Calculated properties

rhombohedral Hg$_{2}$SeTe (R3m) | PET-MAD-S 1.6 (machine-learned potential) | mean atomic volume: 32.7 Å^3/atom
monoclinic Co$_{4}$HfZrSi$_{4}$ (C2/m), (010) slab, 3.7 Å thick film | r2SCAN+rVV10 | E$_{vac}$ − E$_{F}$: 4.77 eV
trigonal Cd$_{2}$HgTe$_{3}$ (P3m1), Tl$_{Hg}$, substitution level 1/4 | PBEsol (remark: doubtful: the moment doesn't fit the electron count, so bands are partly filled on this k-mesh) | total spin magnetic moment of the cell: 0.559 μ_B | maximum spin magnetic moment on a single atom: 0.087 μ_B
rhombohedral CoRu (R$\bar{3}$m) | r²SCAN | theoretical bandgap: 0.00 eV